First-principles data

rev-vdW-DF2 gives subsurface interstitial H under the Al-terminated θ-CuAl2(001) surface (1.4 H atoms/nm², most stable site 2.15 to 5 Å deep) a maximum displacement of the host atoms of 0.25 angstrom and an E_strain(host) of 0.26 eV.

RPBE on r2SCAN geometries gives dissolved Cd in HfN [Fm-3m] (rich limits set by the pure elements or spontaneous vacancies, ignoring other compounds) (remark: not checked against measurements) a Hf-rich equilibrium activation enthalpy of interstitial diffusion, with its most stable site as the zero of energy of 10.55 eV and a N-rich equilibrium activation enthalpy of interstitial diffusion, with its most stable site as the zero of energy of 11.32 eV.

r2SCAN ΔSCF on r2SCAN+rVV10 geometries predicts that a Cl atom (in ClF; bonded to F, and to O of the surface) of reacted ClF3 (split into ClF2 (on In and O) and F (on In)) on bixbyite In2O3 exposing an adsorbate-free (111) plane (surface coverage 0.56 nm⁻²) (remark: not checked against measurements; other products may be lower) has a Cl 2p3/2 initial-state shift vs. Cl bound to 3 F in ClF3(g) of -1.26 eV.

G0W0@ωB97X-D3(BJ)//ωB97X-D3(BJ) predicts that gaseous MnCp(CO)2(OH2) (name: aquadicarbonyl(cyclopentadienyl)manganese) (remark: not checked against measurements) has an ionisation energy of occupied level 1, counted from the highest, degenerate levels grouped of 6.8 eV, an ionisation energy of occupied level 2, counted from the highest, degenerate levels grouped of 7.2 eV, an ionisation energy of occupied level 3, counted from the highest, degenerate levels grouped of 7.4 eV, an ionisation energy of occupied level 4, counted from the highest, degenerate levels grouped of 9.2 eV, an ionisation energy of occupied level 5, counted from the highest, degenerate levels grouped of 12.7 eV and an ionisation energy of occupied level 6, counted from the highest, degenerate levels grouped of 13.1 eV.

r2SCAN+rVV10 gives the reaction N2H4 → NHNH2* + H* (dissociative adsorption) on bare Ta(110) facet (1.23 nm² supercell) (remark: not checked against measurements) an adsorption energy before reaction, E(adsorbed) − E(separated) of -1.89 eV and an energy of the product relative to the separated reactants of -3.92 eV.

r²SCAN gives an O atom (bonded to 4 Zn; 3.89 Å from the defect) at an O vacancy holding two H (charge +2; as one H on metal and a hydroxyl; the missing O was bonded to 1 In and 3 Zn; nearest metals In at 1.9 Å, Zn at 2.2 Å, Zn at 2.2 Å, Zn at 2.3 Å and In at 3.3 Å) in amorphous In-Zn-O with In:Zn = 1:3 (remark: not checked against measurements; a learned potential made the glass; without the cell's charged background, about 0.2 eV higher per unit of positive charge; with the core hole its sign may differ) an initial-state O 1s binding energy relative to the average for oxygen in the defect-free film of -0.70 eV and a defect-induced initial-state shift in the O 1s binding energy of the same atom of -0.11 eV.

r²SCAN predicts that one C atom captured by the Ta monovacancy in tantalum mononitride (TaN) [#189] (the lowest of the inequivalent Ta sites, C coordinated by 1 N, host N relaxed off the lattice sites) has a C vibrational energy ħω (lowest of three modes, frozen host lattice) of 47 meV, an intermediate ħω of the three localized C modes in a rigid host lattice of 83 meV and a highest of the three localised-mode energies of carbon (frozen host) of 119 meV.

HSE06 gives Pt diffusing interstitially in A-type lanthanum(III) oxide (path: the lowest for long-range travel within one plane, charge +2) (remark: a rival form or path lies close; not checked against measurements) a lowest eigenvalue of the saddle-point elastic dipole tensor relative to the orientation-averaged ground state (positive for lattice expansion) of -4.0 eV, an intermediate principal value of the saddle-point elastic dipole tensor relative to the orientation-averaged ground state (positive = expansive) of -2.6 eV and a max. principal value of the migration dipole tensor, transition state minus orientational average of the ground state (> 0 for expansion) of 9.8 eV.

HSE06 gives C on O's site with added H near the interface of amorphous HfO2 on amorphous InGaZnO4 (1.0 Å into the amorphous InGaZnO4 from interface 2) (remark: one site in one model; the passivant doesn't stay bonded at the defect; this method missed its lab check) an isotropic C-13 hyperfine parameter of the atom with the largest spin population, charge +4 of 33.0 MHz.

ωB97X-D3(BJ) predicts that the reaction of SnClF with HF to form SnF2 and HCl in the gas phase has a S(TS) − S(separated reactants) at 298 K and 1 bar on the singlet spin surface of -138.5 J/(mol K) and a ZPE(TS) − ΣZPE(isolated reactants) for the singlet path of -2.8 kJ mol⁻¹.

ωB97M-V/SMD//B3LYP-D4 gives TS3 for Hf–O bond cleavage in Hf(OH)3-OHf(OH)3 (HfO2 cluster model) by aqueous HF2⁻ (3 further explicit waters, etchant at 1 mol/L, a path on which the metal first binds the new group; at this point: Hf-O breaks) a Wiberg index of the scissile Hf–O bond to the leaving group of 0.07, a net atomic charge of the hafnium centre from intrinsic atomic orbitals of 1.83 e and an IAO charge on the leaving O of -0.86 e.

HSE06 gives Zn on Ga's site next to a vacancy of P in zinc-blende GaP [F-43m] (in its lowest form at each charge) (remark: not checked against measurements) a ΔV_rel (q = +2, EF = EV) of 18.2 Å3, an Ω_rel for q = +2 with EF at the conduction-band minimum of 11.8 Å3, a dΔE_f/dε for (001) in-plane biaxial strain (positive in tension), q = +2, εF = 0 at the VBM of -114 meV/%, a dE_f/dε for uniaxial stress ∥ [110] (ε > 0 in tension, q = +2, EF = E_VBM, min. over orientations) of -66 meV/% and a strain coefficient of the formation energy (tension positive) for uniaxial loading along [110] with free lateral relaxation, most positive over orientations, charge +2, Fermi level at EV of -45 meV/%.